First-principles data

- intermetallic Pt2NiCu9 (space group P4/mmm, No. 123): GGA-PBE (remark: doubtful: it includes the strain energy of another functional's geometry) heat of formation -0.1 eV atom⁻¹
- (010)-oriented intermetallic TiMo surface (space group Cmmm, No. 65), 11.7 Å thick layer: LDA surface energy σ 2.5 J m⁻²
- ordered Cs0.25K0.75F (space group Pm-3m, No. 221): B3LYP (remark: doubtful: it includes the strain energy of another functional's geometry) energy of mixing ΔE_mix (reference states: CsF and KF, both in space group Fm-3m) 52.38 meV per atom
- SbAsP2 (space group P1): PET-OMat-S (machine-learned potential) (remark: doubtful: it includes the strain energy of another functional's geometry) heat of formation 0.1 eV atom⁻¹
- InScN2 (space group Cm), O substituting for N (site 2 of 6), 1 in 18: GGA-PBEsol ΔE_sub -2.1 eV
- cadmium scandium indium selenide (CdScInSe4) (space group P222, No. 16): GGA-PBE polycrystalline P-wave velocity 3.008 km s⁻¹, isotropic aggregate VS 1.561 km s⁻¹, θD from elastic constants 166.6 K
- barium copper gallium phosphide (BaCuGaP2) (space group I-4m2, No. 119): PET-OMAD-S (machine-learned potential) atomic volume 20 A^3/atom
- FeMnP2S6 (space group C2, No. 5), sheet, layer number N = 1: rev-vdW-DF2 cleaving energy 0.3 J m⁻²
- intermetallic LiZn (space group Cmmm, No. 65): WC average DOS within approximately ±0.4 eV of the Fermi level 0.308 states/eV per atom
- (001)-oriented FeB-type LaSi surface, 5.9 Å thick layer: PBE+D3(BJ) electron work function 2.9 eV
- (010)-oriented SnSi2CGe2 surface (space group Cm, No. 8), 5.5 Å thick layer: LDA (remark: doubtful: it includes the strain energy of another functional's geometry) surface energy σ 1.1 J m⁻²
- Hf2NbCN2 (space group P3m1), neutral Nb vacancy, 24-atom cell: optB88-vdW average DOS within approximately ±0.4 eV of the Fermi level 0.185 states/eV per atom